SmRhSn (space group P-62m), dilute limit of Bi doping by r2SCAN meta-GGA (remark: it replaces Sn) => heat of solution at saturation 0.07 eV, change of volume 3.5 Å³ per solute atom
TaW (space group Pm-3m), dilute limit of Rh doping by r2SCAN meta-GGA (remark: it replaces W) => heat of solution at saturation -0.15 eV, change of volume -2.2 Å³ per solute atom
rock-salt TiC (space group Fm-3m), dilute F solute on C's site by r2SCAN meta-GGA => heat of solution at saturation -0.26 eV, change of volume 2.8 Å³ per solute atom
B2 ScAl (space group Pm-3m), dilute Sn solute by r2SCAN meta-GGA (remark: it replaces Al) => heat of solution at saturation 1.05 eV, change of volume 7.4 Å³ per solute atom